Calculations on a Ga atom (bonded to 4 O; 3.25 Å from the defect) at an O vacancy (charge +2; the missing O was bonded to 3 Ga and 1 Zn; nearest metals Ga at 2.1 Å, Ga at 2.3 Å, Ga at 2.8 Å, Zn at 2.9 Å and Ga at 3.1 Å) in amorphous gallium zinc oxide with an atomic Ga:Zn ratio of 5:1 with DFT (r2SCAN) (remark: such values missed their lab check; a learned potential made the glass; includes a lasting rearrangement of the glass; the sign means little, as η is near 1) yield a ⁷¹Ga NMR quadrupolar coupling parameter C_Q of -22.2 MHz and an asymmetry parameter η of the electric field gradient tensor of 0.93.

With HSE06 on r²SCAN geometries, we obtain for a Ga atom (bonded to 4 O at 1.84 to 1.87 Å) in amorphous mixed oxide of indium, gallium and zinc in the atomic proportions 1:1:4 (defect-free, quenched sample 4) (remark: such values missed their lab check; a learned potential made the glass) a ⁷¹Ga NMR quadrupolar coupling parameter C_Q of 8.5 MHz.

Calculations on a Ga atom (bonded to 5 O; 2.54 Å from the defect) at interstitial H (charge -1; as a hydroxyl; nearest metals Ga at 2.4 Å, Ga at 2.4 Å, Ga at 2.5 Å, Ga at 2.8 Å and Ga at 3.2 Å) in amorphous Ga2O3 with LAK on r²SCAN geometries (remark: such values missed their lab check; a learned potential made the glass; metals trap two of the electrons, and in HSE06 such forms are almost never as stable as charge +1; includes a lasting rearrangement of the glass) yield a ⁷¹Ga NMR quadrupolar coupling parameter C_Q of 14.3 MHz.

With DFT (r2SCAN), we obtain for a Ga atom (bonded to 4 O; 2.78 Å from the defect) at interstitial H (charge -1; as a hydroxyl; nearest metals Ga at 2.2 Å, Ga at 2.3 Å, Ga at 2.6 Å, Zn at 2.7 Å and Ga at 2.8 Å) in non-crystalline InGaZnO4 formed by cooling at 270 kelvin per picosecond (remark: such values missed their lab check; a learned potential made the glass; metals trap two of the electrons, and in HSE06 such forms are almost never as stable as charge +1; includes a lasting rearrangement of the glass) a ⁷¹Ga NMR quadrupolar coupling parameter C_Q of 27.6 MHz and an asymmetry parameter η of the electric field gradient tensor of 0.62.

Calculations on a Ga atom (bonded to 4 O; 2.82 Å from the defect) at interstitial H (charge -1; as a hydroxyl; nearest metals Zn at 2.5 Å, In at 2.7 Å, Ga at 2.8 Å, In at 2.8 Å and In at 3.0 Å) in amorphous mixed oxide of indium, gallium and zinc in the atomic proportions 1:3:2 with DFT (r2SCAN) (remark: such values missed their lab check; a learned potential made the glass; metals trap two of the electrons, and in HSE06 such forms are almost never as stable as charge +1; includes a lasting rearrangement of the glass; the sign means little, as η is near 1) yield a ⁷¹Ga NMR quadrupolar coupling parameter C_Q of -13.6 MHz and an asymmetry parameter η of the electric field gradient tensor of 0.92.

With LAK on r²SCAN geometries, we obtain for a Ga atom (bonded to 4 O; 3.76 Å from the defect) at an O vacancy (charge +2; the missing O was bonded to 1 In and 2 Ga; nearest metals In at 1.9 Å, Ga at 2.0 Å, Ga at 2.1 Å, In at 3.3 Å and In at 3.4 Å) in amorphous indium gallium oxide with an atomic In:Ga ratio of 1:2 (remark: such values missed their lab check; a learned potential made the glass; includes a lasting rearrangement of the glass) a ⁷¹Ga NMR quadrupolar coupling parameter C_Q of -19.9 MHz.

With DFT (r2SCAN), we obtain for a Ga atom (bonded to 5 O; 3.92 Å from the defect) at interstitial H (charge -1; as H on metal; nearest metals In at 1.9 Å, In at 2.0 Å, In at 2.8 Å, In at 3.1 Å and In at 3.4 Å) in amorphous mixed oxide of indium, gallium and zinc in the atomic proportions 2:2:1 (remark: such values missed their lab check; a learned potential made the glass; usually not the lowest form at this charge) a ⁷¹Ga NMR quadrupolar coupling parameter C_Q of 14.4 MHz and an asymmetry parameter η of the electric field gradient tensor of 0.49.

Calculations on a Ga atom (bonded to 4 O; 3.99 Å from the defect) at an O vacancy (charge 0; the missing O was bonded to 2 In and 1 Ga; nearest metals Ga at 1.5 Å, In at 1.8 Å, Zn at 3.2 Å, In at 3.3 Å and Zn at 3.4 Å) in amorphous mixed oxide of indium, gallium and zinc in the atomic proportions 5:1:6 with HSE06 on r²SCAN geometries (remark: such values missed their lab check; a learned potential made the glass; includes a lasting rearrangement of the glass; the sign means little, as η is near 1) yield a ⁷¹Ga NMR quadrupolar coupling parameter C_Q of -13.0 MHz.